First-principles data

N on O's site with added H near the interface of amorphous SiO2 on amorphous InGaZnO4, 6.3 Å into the amorphous InGaZnO4 from interface 2 by hybrid DFT (HSE06) (remark: one site in one model; shallow levels aren't counted; the passivant doesn't stay bonded at the defect; includes a wider rearrangement of the stack; a more oxidized form may be more stable) -> equilibrium trap charge state with EF at Ev of a-InGaZnO4 6 e, most stable charge state when EF lies at the CBM of a-InGaZnO4 0.00 e
an Al vacancy with added H near the interface of amorphous Al2O3 on amorphous InGaZnO4, 1.8 Å into the amorphous Al2O3 from interface 1 by HISS (remark: one site in one model; shallow levels aren't counted; the passivant doesn't stay bonded at the defect; its depth differs with its charge) -> equilibrium trap charge state with EF at Ev of a-InGaZnO4 0.00 e, most stable charge state when EF lies at the CBM of a-InGaZnO4 -2 e
Cu-on-Ga substitutional defect near the amorphous HfO2/amorphous InGaZnO4 heterointerface, 3.1 Å into the amorphous InGaZnO4 from interface 1 by hybrid DFT (HSE06) (remark: one site in one model; shallow levels aren't counted) -> equilibrium trap charge state with EF at Ev of a-InGaZnO4 0.00 e, most stable charge state when EF lies at the CBM of a-InGaZnO4 -1 e